Simulation summary

rev-vdW-DF2 gives Ru 3-mer on Si(111) with a complete CH3 termination of one CH3 on every top Si atom (lowest total energy among the structures sampled, no cluster-surface reaction) (remark: the same calculation in r2SCAN+rVV10 missed its lab check; rests on an intact structure that is metastable against reacting with the surface) a per-atom energy with the bulk metal as zero of 4.27 eV and an E_b = (E_slab + n E_atom − E_cluster/slab)/n of 2.89 eV.